DFT results

Formula & Space group & Case & Functional & Result \\
\hline
Al$_{2}$Pt$_{2}$CoCrTi$_{2}$ & Pmmm & +0.75% uniaxial deformation along [100] & DFT-PBEsol & net magnetic moment 0.07 μB/atom \\
Al$_{3}$NiPt$_{2}$ & Fmmm & - & DFT (r2SCAN) & density 8.904 g/cm³; mean distance to the nearest neighbour 2.517 Å; lattice constant a 8.183 Å; lattice constant b 8.195 Å; lattice constant c 11.79 Å \\